Q: What does r2SCAN meta-GGA give for an O atom (bonded to 2 In and 2 Zn; to 1 In and 2 Zn without the defect; 3.33 Å from the defect) at an O vacancy holding one H (charge -1; as H on metal; the missing O was bonded to 2 In and 2 Zn; nearest metals Zn at 1.7 Å, In at 1.9 Å, Zn at 2.2 Å, In at 2.4 Å and Zn at 3.3 Å) in amorphous In-Ga-Zn oxide (In:Ga:Zn = 3:1:1) (remark: not checked against measurements; a learned potential made the glass; it may ionize in a larger cell; metals trap two of the electrons, and in HSE06 such forms are almost never as stable as charge +1; without the cell's charged background, about 0.2 eV higher per unit of positive charge; with the core hole its sign may differ)?
A: The initial-state O 1s binding-energy shift (relative to its element's mean in the defect-free film) is -0.26 eV and the initial-state O 1s binding-energy shift (relative to the same atom without the defect) is -0.08 eV.

Task: estimate the HSE06 hybrid DFT result for O vacancy with added F near the amorphous HfO<sub>2</sub>/amorphous InGaZnO<sub>4</sub> interface (depth in a-InGaZnO<sub>4</sub> = 2.0 Å, relative to interface 2) (remark: one site in one model; a nearby site is lower; a lower state of another sort isn't counted; a lower structure may be missing; not checked against measurements).
Answer: binding energy (positive if bound) relative to a free F atom (Fermi level at the VBM of amorphous InGaZnO4) 1.97 eV, binding energy (positive if bound) relative to a free F atom (Fermi level at mid-gap of amorphous InGaZnO4) 3.28 eV and binding energy (positive if bound) relative to a free F atom (Fermi level at the CBM of amorphous InGaZnO4) 4.59 eV

Task: estimate the HSE06 ΔSCF on r²SCAN+rVV10 geometries result for a surface S atom (bonded to H, and to 2 O of the adsorbate; 0.9 Å above the adsorbate-free surface's top heavy atom) beside reacted O3 (split into HO2 (with H from the slab, on S) and HOS (with SH from the slab, on Zn)) on zinc-blende ZnS(110) with mixed molecular and dissociated H<sub>2</sub>S, one per top Zn, one third as SH and H (at a coverage of 0.82/nm²) (remark: its lab check passed, but had no case like this; the surface is metastable, as it has a lower form; other products may be lower; less sure, as electrons probably drifted into a level that the hole pulls down).
Answer: core-level S 2p3/2 binding energy (from the vacuum level of the adsorbate-free surface, calibrated to one measured line) 172.57 eV and core-level S 2p3/2 binding-energy shift (relative to the substrate's own line) 6.21 eV

Q: What does ωB97M-V/C-PCM//B3LYP-D4 give for H<sub>2</sub>SO<sub>5</sub> oxidation of the Ge–Ge linkage of Ge(GeH<sub>3</sub>)<sub>3</sub>-GeH<sub>3</sub> (a molecular model of germanium) in water (3 more explicit waters, c(etchant) = 1 mol/L, etchant preassembled, oxidation in one step) (remark: this method missed its lab check)?
A: The Gibbs energy of the reactant complex relative to the separated reactants (25 °C) is 38.7 kJ/mol and the Gibbs energy of the product complex relative to the separated reactants (25 °C) is -336.8 kJ/mol.